the reaction Ru(acac)2(CO)2* + O* → Ru(CH3C(O)CHC(CH2)O)(acac)(CO)2* + OH* on Ru(10-11) (acac: acetylacetonate) was studied in harmonic transition-state theory on optB88-vdW//rev-vdW-DF2 (remark: the same calculation in rev-vdW-DF2 missed its lab check on barriers), where its 200 °C forward rate constant per site at unit coverages, log10(k/s⁻¹) equals 1.7, its 300 °C forward rate constant per site at unit coverages, log10(k/s⁻¹) equals 3.7, its 400 °C forward rate constant per site at unit coverages, log10(k/s⁻¹) equals 5.1 and its log10 of the reverse rate constant in s⁻¹ at 300 °C, per site at unit coverages equals 0.3. Within harmonic transition-state theory on RPBE//rev-vdW-DF2, AlHI₂(ads) → AlI₂(ads) + H(ads) on Al-terminated Ni₂Al₃(101̄1) is found to have a log₁₀ of the forward rate constant k_f (s⁻¹) at 200 °C of 8.8, a log₁₀ of the forward rate constant k_f (s⁻¹) at 300 °C of 9.5, a log₁₀ of the forward rate constant k_f (s⁻¹) at 400 °C of 10.0, a log10 of the reverse rate constant in s⁻¹ at 300 °C, per site at unit coverages of 9.2 and a log10 of the fraction of gas-phase collisions with the surface that lead to reaction at 300 °C of 0.0. Within harmonic transition-state theory on optB88-vdW//rev-vdW-DF2, the reaction TiBr4* + Al* → TiBr3* + AlBr* on Al-terminated Al3Ti(110) precovered with 17.1 Al per nm² (1.4 nm² cell) (remark: the same calculation in rev-vdW-DF2 missed its lab check on clean surfaces' barriers; the surface itself rearranges; the layer rearranges into a higher form than its reference, and a lower one may exist; the path may rise further; only an estimate, as no saddle converged; may be too fast, as any rise to the separated fragments isn't counted) is found to have a 200 °C forward rate constant per site at unit coverages, log10(k/s⁻¹) of 8.8, a 300 °C forward rate constant per site at unit coverages, log10(k/s⁻¹) of 9.5 and a 400 °C forward rate constant per site at unit coverages, log10(k/s⁻¹) of 9.9. the reaction MoCp(CO)2(NO)* + O* → Mo(cyclo[CCHCHCHCH])(CO)2(NO)* + OH* on Mo(111) was studied in harmonic transition-state theory on r2SCAN+rVV10//rev-vdW-DF2 (remark: the same calculation in rev-vdW-DF2 missed its lab check on barriers; an adsorbate's ring lies on the surface, and has nearly left its metal; further bonds break past the saddle), where its 200 °C forward rate constant per site at unit coverages, log10(k/s⁻¹) equals 0.9, its 300 °C forward rate constant per site at unit coverages, log10(k/s⁻¹) equals 3.0 and its 400 °C forward rate constant per site at unit coverages, log10(k/s⁻¹) equals 4.5. the reaction dmap* → CH3N(CH3)CH2C(CH3)O* + H* on Al/Ni-terminated NiAl(110) precovered with 2.4 dmap per nm² (1.64 nm² cell, dmap: 1-dimethylamino-2-propoxide) was studied in harmonic transition-state theory on r2SCAN+rVV10//rev-vdW-DF2 (remark: the same calculation in rev-vdW-DF2 missed its lab check on clean surfaces' barriers; the layer rearranges into a higher form than its reference, and a lower one may exist; the layer has a lower arrangement that the search missed), where its log₁₀ of the forward rate constant k_f (s⁻¹) at 200 °C equals 1.4, its log₁₀ of the forward rate constant k_f (s⁻¹) at 300 °C equals 3.2 and its log₁₀ of the forward rate constant k_f (s⁻¹) at 400 °C equals 4.5. Within harmonic transition-state theory on rev-vdW-DF2, the reaction C2H2* → 2 CH* on Al-terminated D023-ZrAl3(110) (remark: this method missed its lab check on barriers) is found to have a log₁₀ of the forward rate constant k_f (s⁻¹) at 200 °C of 2.4, a log₁₀ of the forward rate constant k_f (s⁻¹) at 300 °C of 4.3, a log₁₀ of the forward rate constant k_f (s⁻¹) at 400 °C of 5.7, a log10 of the reverse rate constant in s⁻¹ at 300 °C, per site at unit coverages of 3.8 and a log10 of the fraction of gas-phase collisions with the surface that lead to reaction at 300 °C of 0.0. Within harmonic transition-state theory on optB88-vdW//rev-vdW-DF2, SiH₃N(CH₃)₂* dissociation to SiH₂N(CH₃)₂* and H* on the Ni/Si-terminated NiSi(111) surface at a preadsorbed PF₃ coverage of 2.6 nm⁻² (1.16 nm² surface supercell) (remark: the same calculation in rev-vdW-DF2 missed its lab check on clean surfaces' barriers; the layer rearranges into a higher form than its reference, and a lower one may exist; an adsorbed state may be short-lived; the saddle has no imaginary mode on a rigid slab; may be too fast, as any rise to the separated fragments isn't counted) is found to have a log₁₀ of the forward rate constant k_f (s⁻¹) at 200 °C of 7.7, a log₁₀ of the forward rate constant k_f (s⁻¹) at 300 °C of 8.6 and a log₁₀ of the forward rate constant k_f (s⁻¹) at 400 °C of 9.2. the surface reaction MoOCl₄* + H* → MoOCl₃* + HCl* on an Mo/Si-terminated tetragonal MoSi₂(110) slab was studied in harmonic transition-state theory on r2SCAN+rVV10//rev-vdW-DF2 (remark: the same calculation in rev-vdW-DF2 missed its lab check on barriers), where its 200 °C forward rate constant per site at unit coverages, log10(k/s⁻¹) equals -0.5, its 300 °C forward rate constant per site at unit coverages, log10(k/s⁻¹) equals 2.0, its 400 °C forward rate constant per site at unit coverages, log10(k/s⁻¹) equals 3.7 and its log10 of the reverse rate constant in s⁻¹ at 300 °C, per site at unit coverages equals 5.2. the reaction Hf(CH3)2Cp2* → Hf(CH3)2(Cp)* + (Cp)* on Si-terminated HfSi(210) (axes b < c < a) was studied in harmonic transition-state theory on RPBE//rev-vdW-DF2 (remark: DFT didn't follow the whole path), where its log₁₀ of the forward rate constant k_f (s⁻¹) at 200 °C equals -5.0, its log₁₀ of the forward rate constant k_f (s⁻¹) at 300 °C equals -2.1, its log₁₀ of the forward rate constant k_f (s⁻¹) at 400 °C equals 0.0, its log10 of the reverse rate constant in s⁻¹ at 300 °C, per site at unit coverages equals -5.7 and its log10 of the fraction of gas-phase collisions with the surface that lead to reaction at 300 °C equals -21.0. Within harmonic transition-state theory on RPBE//rev-vdW-DF2, the reaction Hf(NH2)Cp2Cl2* → Hf(HCl)Cp2(NH)Cl* on Hf/N-terminated HfN(100) (remark: an adsorbate's ring lies on the surface, and has nearly left its metal; the path's real top is probably higher; only an estimate, as no saddle converged) is found to have a log₁₀ of the forward rate constant k_f (s⁻¹) at 200 °C of -13.3, a log₁₀ of the forward rate constant k_f (s⁻¹) at 300 °C of -8.7, a log₁₀ of the forward rate constant k_f (s⁻¹) at 400 °C of -5.5 and a log₁₀ of the backward rate constant k_b (s⁻¹) at 300 °C of 5.6. the elementary step Ni(CH₂CHCH₂)₂* + H* ⟶ Ni(CH₂CHCH₂)* + CH₃CHCH₂* on Ni-terminated δ-phase Ni₂Si(100) (axes b < a < c) was studied in harmonic transition-state theory on r2SCAN+rVV10//rev-vdW-DF2 (remark: the same calculation in rev-vdW-DF2 missed its lab check on barriers; the barrier may be far too high, as the path may not begin at the reactant's lowest pose), where its 200 °C forward rate constant per site at unit coverages, log10(k/s⁻¹) equals 3.1, its 300 °C forward rate constant per site at unit coverages, log10(k/s⁻¹) equals 4.8 and its 400 °C forward rate constant per site at unit coverages, log10(k/s⁻¹) equals 6.0. Within harmonic transition-state theory on RPBE//rev-vdW-DF2, the reaction PtCl2(CO)2* → PtCl2(CO)* + CO* on Si-terminated PtSi(011) (axes b < a < c) precovered with 3.8 N(CH3)2 per nm² (1.58 nm² cell) (remark: an adsorbed state may be short-lived; it may split as it lands; DFT didn't follow the whole path; may be too fast, as any rise to the separated fragments isn't counted; the reactant is unbound in this method, so this means little) is found to have a log₁₀ of the forward rate constant k_f (s⁻¹) at 200 °C of 5.7, a log₁₀ of the forward rate constant k_f (s⁻¹) at 300 °C of 7.1 and a log₁₀ of the forward rate constant k_f (s⁻¹) at 400 °C of 8.1. Within harmonic transition-state theory on r2SCAN+rVV10//rev-vdW-DF2, CHC(O)O(ads) → CC(O)O(ads) + H(ads) on the Ir(100) surface (remark: the same calculation in rev-vdW-DF2 missed its lab check on barriers) is found to have a log₁₀ of the forward rate constant k_f (s⁻¹) at 200 °C of 3.7, a log₁₀ of the forward rate constant k_f (s⁻¹) at 300 °C of 5.4, a log₁₀ of the forward rate constant k_f (s⁻¹) at 400 °C of 6.6 and a log10 of the reverse rate constant in s⁻¹ at 300 °C, per site at unit coverages of 5.7. Within harmonic transition-state theory on optB88-vdW//rev-vdW-DF2, breakdown of CH₃NH₂ already adsorbed on Al/Ru-terminated RuAl(110) into CH₃* and NH₂* (remark: the same calculation in rev-vdW-DF2 missed its lab check on barriers) is found to have a log₁₀ of the forward rate constant k_f (s⁻¹) at 200 °C of -8.1, a log₁₀ of the forward rate constant k_f (s⁻¹) at 300 °C of -4.4, a log₁₀ of the forward rate constant k_f (s⁻¹) at 400 °C of -1.8, a log10 of the reverse rate constant in s⁻¹ at 300 °C, per site at unit coverages of -5.9 and a log10 of the fraction of gas-phase collisions with the surface that lead to reaction at 300 °C of -10.8. Within harmonic transition-state theory on optB88-vdW//rev-vdW-DF2, the reaction CoCl₂* → CoCl* + Cl* on Co/Si-terminated CoSi(100) precovered with 8.5 Cl per nm² (1.17 nm² surface supercell) (remark: the same calculation in rev-vdW-DF2 missed its lab check on clean surfaces' barriers; the surface itself rearranges; the layer rearranges into a higher form than its reference, and a lower one may exist; an adsorbed state may be short-lived; the barrier may be too high, as the path starts above the reactants' lowest state; only an estimate, as no saddle converged) is found to have a log₁₀ of the forward rate constant k_f (s⁻¹) at 200 °C of 0.8, a log₁₀ of the forward rate constant k_f (s⁻¹) at 300 °C of 2.8 and a log₁₀ of the forward rate constant k_f (s⁻¹) at 400 °C of 4.2. Within harmonic transition-state theory on optB88-vdW//rev-vdW-DF2, the surface reaction Rh(CH₂CHCH₂)(CO)₂_ads → Rh(CH₂CHCH)(CO)₂_ads + H_ads on Rh(211) with 7.5 × 10¹⁴ cm⁻² of preadsorbed NH (1.07 nm² surface supercell) (remark: the same calculation in rev-vdW-DF2 missed its lab check on clean surfaces' barriers; the layer rearranges into a higher form than its reference, and a lower one may exist; may be too fast, as any rise to the separated fragments isn't counted) is found to have a log₁₀ of the forward rate constant k_f (s⁻¹) at 200 °C of 1.3, a log₁₀ of the forward rate constant k_f (s⁻¹) at 300 °C of 3.3, a log₁₀ of the forward rate constant k_f (s⁻¹) at 400 °C of 4.7 and a log10 of the reactive sticking coefficient at 300 °C, neglecting site blocking by the layer of 0.0. Within harmonic transition-state theory on rev-vdW-DF2, the reaction AlHCl* → AlCl* + H* on Al/Cu-terminated η2-CuAl(001) (axes b < c < a) (remark: this method missed its lab check on barriers) is found to have a log₁₀ of the forward rate constant k_f (s⁻¹) at 200 °C of 5.6, a log₁₀ of the forward rate constant k_f (s⁻¹) at 300 °C of 6.9, a log₁₀ of the forward rate constant k_f (s⁻¹) at 400 °C of 7.8 and a log10 of the reverse rate constant in s⁻¹ at 300 °C, per site at unit coverages of 8.6. the TiSi₂(131) surface step Ti(CH₃)Cl₂(ad) → Ti(CH₃)Cl(ad) + Cl(ad) (Strukturbericht C54, Si/Ti-terminated, cell edges a < b < c) was studied in harmonic transition-state theory on RPBE//rev-vdW-DF2, where its log₁₀ of the forward rate constant k_f (s⁻¹) at 200 °C equals 2.4, its log₁₀ of the forward rate constant k_f (s⁻¹) at 300 °C equals 4.1, its log₁₀ of the forward rate constant k_f (s⁻¹) at 400 °C equals 5.3 and its log10 of the reverse rate constant in s⁻¹ at 300 °C, per site at unit coverages equals 3.2. the decomposition of SiH₂Cl₂* to SiHCl₂* + H* over silicon-terminated tetragonal WSi₂(112) with preadsorbed fluorine (14.5 atoms/nm²) (1.24 nm² surface supercell) was studied in harmonic transition-state theory on RPBE//rev-vdW-DF2 (remark: the surface itself rearranges; the layer rearranges into a lower form than its reference; the layer has a lower arrangement that the search missed; counts from the reactant's rearranged layer; may include a further rebuilding of the surface; the reactant is unbound in this method, so this means little), where its log₁₀ of the forward rate constant k_f (s⁻¹) at 200 °C equals -8.7, its log₁₀ of the forward rate constant k_f (s⁻¹) at 300 °C equals -5.1 and its log₁₀ of the forward rate constant k_f (s⁻¹) at 400 °C equals -2.5. Within harmonic transition-state theory on optB88-vdW//rev-vdW-DF2, SiHCl₃* → SiHCl₂* + Cl* on the Si-terminated TaSi₂(101̄2) surface with 7.9 CH₃O/nm² preadsorbed (1.53 nm² surface supercell) (remark: the same calculation in rev-vdW-DF2 missed its lab check on clean surfaces' barriers; the surface itself rearranges; the layer rearranges into a lower form than its reference; an adsorbed state may be short-lived; the layer has a lower arrangement that the search missed; counts from the reactant's rearranged layer; the top may be too high, as its layer is in a higher form than the reactant's; the search may have missed a lower arrangement of the layer; may include a further rebuilding of the surface; the barrier may be too low, as DFT didn't follow the whole path) is found to have a log₁₀ of the forward rate constant k_f (s⁻¹) at 200 °C of 4.6, a log₁₀ of the forward rate constant k_f (s⁻¹) at 300 °C of 6.2 and a log₁₀ of the forward rate constant k_f (s⁻¹) at 400 °C of 7.2. W(CH₃)(CH)(a) → W(CH₃)(a) + CH(a) on the tungsten (110) surface was studied in harmonic transition-state theory on RPBE//rev-vdW-DF2, where its log₁₀ of the forward rate constant k_f (s⁻¹) at 200 °C equals 7.9, its log₁₀ of the forward rate constant k_f (s⁻¹) at 300 °C equals 9.1, its log₁₀ of the forward rate constant k_f (s⁻¹) at 400 °C equals 9.9 and its log10 of the reverse rate constant in s⁻¹ at 300 °C, per site at unit coverages equals 6.0. the reaction Ti(CH3CH(CH3)O)2* → TiO(CH3CH(CH3)O)* + CH3CHCH3* on N/Ti-terminated TiN(100) was studied in harmonic transition-state theory on RPBE//rev-vdW-DF2 (remark: the barrier may be too low, as DFT didn't follow the whole path), where its log₁₀ of the forward rate constant k_f (s⁻¹) at 200 °C equals 0.9, its log₁₀ of the forward rate constant k_f (s⁻¹) at 300 °C equals 3.1, its log₁₀ of the forward rate constant k_f (s⁻¹) at 400 °C equals 4.7 and its log10 of the reverse rate constant in s⁻¹ at 300 °C, per site at unit coverages equals 0.1. Within harmonic transition-state theory on rev-vdW-DF2, the reaction Al(C2H5)3* → Al(C2H5)2* + C2H5* on Al-terminated θ-CuAl2(001) precovered with 6.2 C2H5 per nm² (1.46 nm² cell) (remark: this method missed its lab check on clean surfaces' barriers; the surface itself rearranges; the layer has a lower arrangement that the search missed; the layer rearranges into a higher form than its reference, and a lower one may exist; may be too fast, as any rise to the separated fragments isn't counted) is found to have a log₁₀ of the forward rate constant k_f (s⁻¹) at 200 °C of -15.7, a log₁₀ of the forward rate constant k_f (s⁻¹) at 300 °C of -11.5 and a log₁₀ of the forward rate constant k_f (s⁻¹) at 400 °C of -8.5. Within harmonic transition-state theory on rev-vdW-DF2, the elementary step CH₃CC* → CH₂CC* + H* at the Co/Si-terminated (110) surface of CoSi₂ (remark: this method missed its lab check on barriers) is found to have a log₁₀ of the forward rate constant k_f (s⁻¹) at 200 °C of 1.0, a log₁₀ of the forward rate constant k_f (s⁻¹) at 300 °C of 3.0, a log₁₀ of the forward rate constant k_f (s⁻¹) at 400 °C of 4.4 and a log10 of the reverse rate constant in s⁻¹ at 300 °C, per site at unit coverages of 5.9. Within harmonic transition-state theory on RPBE//rev-vdW-DF2, the reaction Cu(P(CH3)3)(acac)* → Cu(CH3C(O)CHC(CH2)O)(P(CH3)3)* + H* on Cu(111) (acac: acetylacetonate) (remark: the reactant is unbound in this method, so this means little) is found to have a log₁₀ of the forward rate constant k_f (s⁻¹) at 200 °C of -1.0, a log₁₀ of the forward rate constant k_f (s⁻¹) at 300 °C of 1.3 and a log₁₀ of the forward rate constant k_f (s⁻¹) at 400 °C of 2.9.